First-principles data

A two-dimensional (2D) nanosheet of MoTe2 (in-plane εxx = εyy = +0.5%) was studied in Stillinger-Weber (force field) (remark: without LO-TO splitting), where its highest optical phonon frequency at Γ equals 331 cm-1.
monoclinic ScGa2BN4 in Cm, No. 8 (external pressure of 5 GPa) was studied in GGA-PBEsol, where its average volume per atom equals 10.3 A^3/atom.
tetragonal PbZrO3 in P4mm, No. 99 (under biaxial strain of +2% in the (001) plane, other dimensions fixed) was studied in PW91, where its electron effective mass equals 0.35 mₑ.
A two-dimensional (2D) nanosheet of ordered PbS0.5Se0.5 was studied in HSE06@PBE (remark: doubtful: the k-points may have missed a band edge, or a crossing of bands), where its electron affinity (EA) equals 3.29 eV.
monoclinic CdMnSSe in Cm, No. 8 (under biaxial strain of -1.5% in the (001) plane) was studied in GGA-PBEsol, where its cell length a equals 14.90 Å, its unit-cell edge length b equals 4.060 Å, its c-axis length equals 7.209 Å, its mass per unit volume equals 4.766 g/cm³, its nearest-neighbor distance averaged over all atoms equals 2.451 Å and its smallest first-neighbour distance of sulfur equals 2.367 Å.
A two-dimensional (2D) nanosheet of WSSe (in-plane εxx = εyy = -1.5%) was studied in GGA-PBEsol, where its calculated smallest direct gap equals 2.057 eV.
Within PET-OMAD-S (machine-learned potential), monoclinic P2Se3 in P21/c, No. 14 (remark: doubtful: it includes the strain energy of another functional's geometry) is found to have a formation energy of 0.05 eV atom⁻¹.
rhombohedral AlCl3 in R-3c, No. 167 was studied in PET-OMat-S+D3(BJ) (machine-learned potential), where its stiffness matrix element C44 equals 42.56 GPa.
Within GFN1-xTB (tight binding), AlB5P6 in Amm2 is found to have a lowest optical-branch frequency at the BZ center (negative for an imaginary mode) of -289.9 cm-1.
orthorhombic FeCoPdNi in Pmmm, No. 47 was studied in MACE-MPA-0 (machine-learned potential), where its lowest optical-branch frequency at the BZ center (negative for an imaginary mode) equals 135.2 cm-1.
Within MACE-MPA-0 (machine-learned potential), Pb2RuTaO6 in P4/mmm is found to have a compression modulus of 168 GPa.
A sheet of W2Se3Te was studied in r²SCAN+SOC, where its calculated smallest direct gap equals 1.182 eV.